## reduced-density amorphous InGaZnO$_{4}$ (ρ = 5.53 g cm⁻³), H atom (of a hydroxyl; nearest O at 1.005 and 1.70 Å; its O has Ga at 1.94 Å (which has 4 O), Zn at 2.00 Å (4 O), In at 2.34 Å (5 O)) at an O vacancy holding two H (charge +2; as one H on metal and a hydroxyl; the missing O was bonded to 2 In and 1 Zn; nearest metals In at 2.1 Å, In at 2.1 Å, Zn at 2.6 Å, Zn at 3.6 Å and Zn at 3.6 Å)
HSE06 on r²SCAN geometries results
remark: such values missed their lab check, which had only other elements; a learned potential made the glass
²H quadrupole coupling constant C_Q: 0.182 MHz
asymmetry parameter η of the electric field gradient tensor: 0.02